Computed values

Task: estimate the DFT-PBEsol result for As on Si's site next to a vacancy of Si in diamond cubic Si (Fd-3m) (in the lowest form on its migration path) (remark: a rival form or path lies close; the same calculation in r2SCAN missed its lab check).
Answer: V_rel (q = 0) -19.5 Å^3